First-principles data

| Formula | Symmetry | System | Theory | Remark | Result |
|---|---|---|---|---|---|
| Pt2SeSTe2 | P3m1 | - | LDA | doubtful | density of states within about 0.4 eV of the Fermi level 0.388 states/eV per atom |
| WGeSi | Cm, no. 8 | Bi(Ge) defect (next to 1 Ge, 4 Si and 5 W), Bi doping level: 16.7% | LAK | - | density of states within about 0.4 eV of the Fermi level 0.204 states/eV per atom |
| SrZrO3 | Pnma | (001) surface, 5.8 Å film | PBEsol | - | surface energy 1.1 J/m2 |
| Al9Rh2 (001) surface | P21/c, no. 14 | 8.6 Å thick film | LDA | - | density of states within about 0.2 eV of the Fermi level 0.393 states/eV per atom |